compound & space group & functional & volume [Å³ per atom] \\
\hline
Cd$_{3}$ZnTe$_{4}$ & #215 & PW91 & 34 \\